DFT results

Within SevenNet-l3i5 (machine-learned potential), Sc2Ni2Si (Immm) (biaxially strained by -0.75% in the (001) plane) is found to have an atomic volume of 15.4 Å³/atom.